DFT results

Compound & Space group & Method & Result \\
\hline
CoNiAu2Sn8 & Pmmm & r²SCAN & ρ 9.017 g/cm^3; mean NN distance 2.738 angstrom \\
Ag2 Cl4 Cu1 Li1 & Amm2 & PBEsol & atomic volume 22.1 Å³ per atom \\